Calculated properties

Formula	Symmetry	Case	Functional	Remark	Result
amorphous In-Zn oxide (In:Zn = 1:2)	-	O atom (of a hydroxyl; neighbours Zn at 1.98 Å (which has 4 O), Zn at 2.10 Å (5 O), Zn at 2.14 Å (5 O); H at 0.986 Å; 0.99 Å from the defect) at interstitial H (charge -1; as a hydroxyl; nearest metals Zn at 2.3 Å, Zn at 2.6 Å, Zn at 2.6 Å, Zn at 2.6 Å and Zn at 2.7 Å)	HSE06 ΔSCF on r2SCAN geometries	a learned potential made the glass; it may ionize in a larger cell; metals trap two of the electrons, and in HSE06 such forms are almost never as stable as charge +1; without the cell's charged background, about 0.2 eV higher per unit of positive charge	O 1s core-level shift (CLS) from the mean O binding energy in the pristine film 1.35 eV
TaN(001)/amorphous Al2O3/TaN(001)	-	N atom (bonded to 6 Ta at 2.20 to 2.27 Å; 4.4 Å into the electrode from the electrode's outer plane) in a stack	r2SCAN ΔSCF	atoms' shifts narrowly missed their lab check; one small model of the interface; the stack has a lower, rebuilt form	XPS binding energy of N 1s with respect to the Fermi level, calibrated to a single experimental line 398.01 eV; N 1s core-level shift (CLS) with respect to the mean line inside the electrode 0.01 eV
the gas-phase dissociative electron attachment e⁻ + Ta(NEt)F3 → TaF3⁻ + NEt	-	-	r2SCAN-D4//ωB97X-D3(BJ)	not checked against measurements	thermodynamic energy threshold E_thr at 0 K 5.09 eV
the gas-phase dissociative ionization e⁻ + AsH2(iPr) → AsH2⁺ + iPr + 2 e⁻	-	-	B2GP-PLYP-D3(BJ)//ωB97X-D3(BJ)	not checked against measurements	thermodynamic energy threshold E_thr at 0 K 11.76 eV
a-In–Ga–Zn–O with cation ratio In:Ga:Zn = 2:1:3	-	O atom (bonded to 3 In and 1 Zn at 1.96 to 2.22 Å), defect-free, quenched sample 1	HSE06 on r2SCAN geometries	such values missed their lab check; a learned potential made the glass	¹⁷O quadrupole coupling constant (C_Q) -2.27 MHz
InGaZnO4 (indium gallium zinc oxide)	P2/m, No. 10	defect pair of N replacing O and a Ga vacancy, with its cations ordered, in its lowest form at each charge	DFT-r2SCAN	the pair may not be bound; not checked against measurements	Ω_rel for q = -3 with E_F at the valence-band maximum 7.0 Å³; V_rel (q = -3, E_F = CBM) -2.5 Å³
Cu/Co(0001) (single adatom, 3% biaxial tensile strain)	-	-	RPBE	-	distance to the closest Co atom at the energetically most favorable site 2.44 Å; adatom height at the lowest-energy site, relative to the outermost atom of the clean surface 1.91 Å; Bader charge at the most stable site -0.03 e; adatom spin moment magnitude (Hirshfeld) at the preferred adsorption site 0.09 Bohr magnetons; energy in the hcp hollow less that in the fcc hollow -0.025 eV
ordered Ge0.25Si0.75	P-4m2, No. 115	Ga replacing Ge, an ordered alloy	DD-RSH-CAM	may be too deep; this method missed its lab check	acceptor ionization energy (-/0) 0.23 eV; (-/0) acceptor level below the conduction band 0.66 eV
asymmetric CSL grain boundary in bcc W (Σ = 27, 35.4°, (1 -4 1)/(-11 -4 5)) with an O interstitial	-	site ranked 1 of 88 from the most stable by a learned potential, 0.78 solute atoms per nm²	RPBE	not checked against measurements	segregation energy E_seg, referenced to the lowest-energy site in bulk W (negative means segregation is favorable) -2.99 eV
gas-phase reaction Ti(CH3CH(CH3)O)4 → Ti(CH3CH(CH3)O)3(CH3CHO) + CH3	-	-	RPBE//PBE0-D3(BJ)	not checked against measurements	298 K enthalpy of reaction 284.7 kJ/mol
TiBr4 + Si2Cl6 → Ti(SiCl3)Br3 + SiBrCl3 (silylation, gas phase)	-	-	ωB97X-D3(BJ)	-	new Si–Br bond length in the second product 2.18 Å; Mayer bond order between the newly bonded Si and Br atoms in the second product 1.25; Hirshfeld charge on Si in the second product 0.32 e
beta-Ga2O3	C2/m	Ge on Ga's site next to N on O's site, charge 0, on the Ga site with 4 O at 1.84 to 1.87 Å and the O site with 4 Ga at 1.87 to 2.07 Å	DFT-r2SCAN	-	mean QTAIM charge q(O) of 2 atoms 2.3 Å from the centre of the defect -1.30 e; Bader atomic charge at a single O site (distance to defect centre: 2.4 Å) -1.30 e; Bader atomic charge at a single Ga site (distance to defect centre: 2.5 Å) 1.95 e; mean QTAIM charge q(Ga) of 2 atoms 2.6 Å from the centre of the defect 1.96 e; mean QTAIM charge q(O) of 4 atoms 3.0 Å from the centre of the defect -1.30 e; Bader atomic charge at a single Ga site (distance to defect centre: 3.2 Å) 1.91 e
Ni3Si	Pm-3m	O trapped at a vacancy of Si	r2SCAN+rVV10 on rescaled r2SCAN geometries	not checked against measurements	log₁₀(N_vac/N_host) for a trapped O fraction of 0.5 at T = 100 °C -21.7; log₁₀(N_vac/N_host) for a trapped O fraction of 0.5 at T = 400 °C -12.5; log₁₀(N_vac/N_host) for a trapped O fraction of 0.5 at T = 800 °C -8.3
wurtzite AlN	P6_3mc, No. 186	Ag replacing Al	DD-RSH-CAM	-	highest stable charge state 4 e; lowest stable charge state q -2 e
breakdown of CH3CCH2N(CH3)CH3 already adsorbed on Ni/Si-terminated NiSi(111) into N(CH3)2* and CH3CCH2*	-	-	optB88-vdW//rev-vdW-DF2	not checked against measurements	reaction energy at infinite separation of the adsorbed species -1.02 eV
amorphous Si3N4 with surface densities of 4.3 NH2 and 4.3 NH per nm²	-	reaction [C2F3O2]* + MoCl5 → Cl* + [C2F3O2]MoCl4 at a full inhibitor layer of CF3COOH (bound by CF3COOH + NH2* → C2O2F3* + NH3; 3.4 per nm²), 1.16 nm² cell	r2SCAN+rVV10	one patch of a glass that a learned potential made; the slab has a lower form	Bader charge of the reacting Si atom at the transition state 3.06 e; Bader charge of the reacting O atom at the transition state -1.28 e; Bader charge of the reacting Mo atom at the transition state 2.13 e; Bader charge of the reacting Cl atom at the transition state -0.53 e
V_O–N complex near the a-HfO2/a-InGa3Zn2O8 interface	-	6.3 Å into the amorphous InGa3Zn2O8 from interface 1	DFT-HSE06	one site in one model; shallow levels aren't counted	stable charge state at the VBM of amorphous InGa3Zn2O8 1 e; equilibrium defect charge in the n-type limit, E_F = E_C of amorphous InGa3Zn2O8 -1 e
monoclinic HfO2	P2_1/c, No. 14	La replacing Hf, charge 0, spin 1/2, about C1 symmetry, nucleus: O with 2 Hf at 2.04 to 2.10 Å, 1 O at 2.10 Å and 1 La at 2.36 Å, with the most spin	DD-PBE0 on HSE06 geometries	-	isotropic ¹⁷O HFCC -52.7 MHz; axial component of the ¹⁷O hyperfine tensor, (A∥ − A_iso)/2 -80.2 MHz; ¹⁷O nuclear quadrupole coupling e²Qq/h -8.07 MHz; spin-up minus spin-down electron count in the atom's Voronoi cell 0.483 electrons
c-Si	-	Ga–vacancy pair, in the lowest form on its migration path	DD-r2SCAN	the same calculation in r2SCAN missed its lab check	Ω_rel for q = -1 with E_F at the valence-band maximum -7.6 Å³; V_rel (q = -1, E_F = CBM) -4.9 Å³
polar Pca2₁ phase of ZrO2 with 6.25 cat.% Gd and compensating vacancies on 1.56% of O sites	-	(001) film at -1% biaxial strain, one quasi-random Zr30Gd2O63 cell, uniform polarization reversal with oxygen crossing the cation planes, through Pbcm	DFT (LDA)	not checked against measurements	ferroelectric switching barrier 145.0 meV per formula unit; relative energy of the reversed state (initial state = 0, dopants not redistributed) 15.9 meV per formula unit; ferroelectric polarization P_s along c, half of the total reversal 2P_s 70.7 μC cm⁻²
a-GaZnO (Ga:Zn = 5:1)	-	10 non-hydroxyl O atoms (those within 4 Å of the defect) at interstitial H (charge -1; as a hydroxyl; nearest metals Ga at 2.3 Å, Zn at 2.4 Å, Ga at 2.5 Å, Ga at 2.6 Å and Ga at 2.7 Å)	DFT-r2SCAN	not checked against measurements; a learned potential made the glass; metals trap two of the electrons, and in HSE06 such forms are almost never as stable as charge +1; includes a lasting rearrangement of the glass; without the cell's charged background, about 0.2 eV higher per unit of positive charge	average O 1s XPS binding-energy shift (initial-state approximation, referenced to the same atoms without the defect) -0.06 eV
gas-phase negative ion formation via e⁻ + ScBr2(NH2) → ScBr(NH2) + Br⁻	-	-	B2GP-PLYP-D3(BJ)//ωB97X-D3(BJ)	not checked against measurements	thermodynamic energy threshold E_thr at 0 K 1.52 eV
Au_Mo defect in a free-standing 2H-MoS2 monolayer	-	-	r2SCAN+rVV10	such values missed their lab check	acceptor ionization energy (-/0) 1.30 eV; (-/0) acceptor level below the conduction band 0.46 eV; vacuum-referenced (0/-1) charge transition level -4.86 eV; (2-/-) double acceptor level above the valence band 2.27 eV; (2-/-) double acceptor level below the conduction band -0.50 eV; vacuum-referenced (-1/-2) charge transition level -3.89 eV
2H-WSe2	-	defect pair of O replacing Se and a W vacancy, 2H polytype, at the measured lattice, charge 0, Cs symmetry, local vibrational mode: the 2nd highest of 4, an asymmetric W-O-W stretch	RPBE	the ground state's spin is unsure	harmonic wavenumber 431 cm^-1
the gas-phase dissociative electron attachment e⁻ + GaPhCl2 → GaPhCl + Cl⁻	-	-	B2GP-PLYP-D3(BJ)//ωB97X-D3(BJ)	not checked against measurements	thermodynamic energy threshold E_thr at 0 K 0.89 eV
amorphous Ga-Zn oxide (Ga:Zn = 1:2)	-	Zn atom (bonded to 4 O; 3.39 Å from the defect) at an O vacancy (charge 0; the missing O was bonded to 2 Ga and 1 Zn; nearest metals Ga at 1.6 Å, Ga at 1.6 Å, Zn at 2.9 Å, Zn at 3.4 Å and Zn at 3.4 Å)	HSE06 on r2SCAN geometries	such values missed their lab check; a learned potential made the glass; includes a lasting rearrangement of the glass	⁶⁷Zn NMR quadrupolar coupling parameter C_Q 17.5 MHz
hcp Ru (10-12)[1-210] symmetric tilt grain boundary containing C	-	one solute atom per 0.69 nm²	DFT-PBEsol	the same calculation in r2SCAN missed its lab check	segregation energy from interstitial solution in bulk ruthenium to the energetically most favourable site (negative if bound) -0.83 eV
the aqueous cleavage of the Si-N bond of Si(NH2)3-NHSiF3 (a cluster model of silicon nitride) by HF	-	3 further explicit waters, etchant at 1 mol/L, associative path	ωB97M-V/SMD//B3LYP-D4	this method missed its lab check	ΔG(isolated reactants → Si–N cleavage TS4) at 25 °C 13.5 kJ/mol; ΔG_PC relative to isolated reactants (T = 25 °C) -70.4 kJ/mol
AlMe2Cl adsorbed on Ir(111), with a quarter layer of O in fcc hollows (2×2)	-	coverage 0.98 per nm², intact	rev-vdW-DF2	not checked against measurements; counts from the monomer, though the vapour can be largely dimers; at best metastable, as a reacted form is lower in r2SCAN+rVV10	E_slab+ads − E_slab − E_ads,free -1.89 eV
GaN(10-10) slab with each top Ga terminated by a single NH2 and each top N by a single H	-	surface Ga atom (bonded to 3 N, and to N of the adsorbate; 1.8 Å below the adsorbate-free surface's top heavy atom) beside the adsorbed product of the step NH2* + aniline → NHPh* + NH3, coverage 1.01 per nm²	PBEsol ΔSCF on r2SCAN+rVV10 geometries	its lab check passed, but had no case like this; its calibration, in a metal, may not carry over; the product may have lower forms	Ga 2p3/2 XPS peak position on a binding-energy scale zeroed at the adsorbate-free surface's vacuum level and calibrated with one measured line 1120.93 eV
a-InZnO (In:Zn = 5:1)	-	In atom (bonded to 5 O; 3.62 Å from the defect) at an O vacancy (charge +2; the missing O was bonded to 4 In; nearest metals In at 2.1 Å, In at 2.2 Å, In at 2.4 Å, In at 2.8 Å and In at 3.6 Å)	HSE06 on r2SCAN geometries	such values missed their lab check, which had only other elements; a learned potential made the glass	¹¹⁵In C_Q 180 MHz
oxidation of the Ge–Si bond in the SiGe cluster model Ge(GeH3)2(OH)-SiH3 by HO2⁻ in water	-	3 further explicit waters, etchant at 1 mol/L, multistep oxidation	r2SCAN-D4/SMD//B3LYP-D4	this method missed its lab check; the change with temperature is unreliable; a lower path may exist; ωB97M-V's barriers for Ge and SiGe are far above those from measured etch rates	log10 of the reaction rate per bond in 1/s from the Eyring equation at 80 °C with 1 M etchant 7.8